DFT results

formula; space group; case; method; result
α-Al2O3; R-3c; C on Al's site next to Cl on O's site, charge +1, spin 1/2, about C1 symmetry; HSE; "net spin on all the Al atoms 0.04 electrons; net spin on all the C atoms 0.69 electrons; net spin on all the Cl atoms 0.05 electrons; net spin on all the O atoms 0.22 electrons"
wurtzite aluminum nitride; P63mc, No. 186; boron-on-aluminum substitution paired with a beryllium-on-aluminum substitution, q = 0, S = 1/2, approximately C1 symmetry; HSE; "net spin on all the Al atoms 0.01 electrons; net spin on all the B atoms -0.01 electrons; net spin on all the Be atoms 0.01 electrons; net spin on all the N atoms 0.99 electrons"